Computed values

When La2AlN3 (#15) is calculated with r2SCAN + spin-orbit coupling, the intrinsic conductivity per unit relaxation time (σ/τ) along the best-conducting principal axis at T = 900 K is 4.8e-05 ×10¹⁸ per Ω m s, the electrical conductivity divided by relaxation time (undoped, second-best conducting axis, 900 K) is 4.5e-05 ×10¹⁸ per Ω m s and the undoped electrical conductivity over relaxation time along the third principal axis at 900 K is 2.8e-05 ×10¹⁸ per Ω m s. We ran r2SCAN + spin-orbit coupling on BaS3 (#18) (remark: The undoped crystal's own electrons and holes change the coefficient by 10 μV/K or more up to 10¹⁸ per cm³ at 900 K, and the second set's often at heavier doping and lower temperature too. Those values hang on the gap, and on giving electrons and holes the same relaxation time. r2SCAN usually makes a gap too narrow. HSE06 gives these bands a gap of 1.98 eV) and found that its undoped electrical conductivity over relaxation time at 600 K is 5.1e-05 ×10¹⁸ per Ω m s. We ran HSE06 + spin-orbit coupling on PbZrS3 (Pnma) and found that its relaxation-time-normalized electrical conductivity of the undoped crystal parallel to the a axis at 900 K is 4.3e-05 ×10¹⁸ per Ω m s, its b-axis electrical conductivity per relaxation time σ/τ of the undoped material at 900 K is 8.9e-05 ×10¹⁸ per Ω m s and its c-axis electrical conductivity per relaxation time σ/τ of the undoped material at 900 K is 1e-05 ×10¹⁸ per Ω m s. When α-ZrNI (#59) is calculated with HSE06 + spin-orbit coupling, the relaxation-time-normalized electrical conductivity of the undoped crystal parallel to the a axis at 900 K is 4.1e-05 ×10¹⁸ per Ω m s, the b-axis electrical conductivity per relaxation time σ/τ of the undoped material at 900 K is 2.4e-05 ×10¹⁸ per Ω m s and the c-axis electrical conductivity per relaxation time σ/τ of the undoped material at 900 K is 3.1e-06 ×10¹⁸ per Ω m s.